{"formula": "thiophene adsorbed on Si(100)-(2×1), with one OH and one H on each dimer, and every OH on the same side of the row", "case": "non-dissociative adsorption, θ = 0.85 nm⁻²", "xc": "r2SCAN+rVV10", "minimum nonbonded C(ads)···H(surf) distance [angstrom]": 2.21}
{"formula": "F-43m GaAs host with sulfur incorporated at 3.12% of the arsenic lattice positions (6.9×10²⁰ cm⁻³)", "case": "regularly spaced neutral dopants, constrained to the pristine r2SCAN cell, no SO coupling", "xc": "HSE06 on r2SCAN geometries", "remark": "this method missed its lab check; the sampled k-points may miss some valleys", "optical gap widening in a charged cell of the undoped host with as many extra electrons and a uniform positive background [eV]": 0.771, "Drude effective mass of the pure host with as many conduction electrons on a homogeneous positive background [m₀]": 0.194, "unscreened ħω_p (undoped host, same electron count, jellium background) [eV]": 2.21}
{"formula": "gas-phase dissociative electron attachment e⁻ + SiMe2F(NHSiMe3) → SiMe2(NHSiMe3) + F⁻", "xc": "ωB97M-V//ωB97X-D3(BJ)", "remark": "not checked against measurements", "thermochemical onset at 0 K [eV]": 3.67}
{"formula": "SiHBr₃* dissociation into SiHBr₂* and Br* on the Si-terminated C49-TiSi₂(021) surface (a < c < b)", "xc": "rev-vdW-DF2", "remark": "this method missed its lab check; the saddle is mainly another motion than the bond's breaking; further bonds break past the saddle", "energy barrier for the surface reaction from the adsorbed initial state [eV]": 0.14, "TS energy vs. gas-phase reactant [eV]": -0.28}